Computed values

Ru(0001) with 8.9 O per nm² on its terrace, etch step *RuO + *O → RuO2(g) (the Ru is an adatom, and takes O from the terrace), 1.01 nm² cell by rev-vdW-DF2//r²SCAN+rVV10 (remark: not checked against measurements) => reaction energy to the adsorbed products, before desorption -0.29 eV, energy of reaction forming the adsorbed product, lowest-energy structure found -0.51 eV
bare molybdenum(110), reaction Ru(dmpd)2 → C14H21Ru* + H* (by C-H scission; Ru(dmpd)2 = bis(2,4-dimethylpentadienyl)ruthenium), 1.12 nm² of surface per supercell by rev-vdW-DF2//r²SCAN+rVV10 (remark: not checked against measurements) => energy change from isolated reactants to adsorbed products, surface annealed -5.50 eV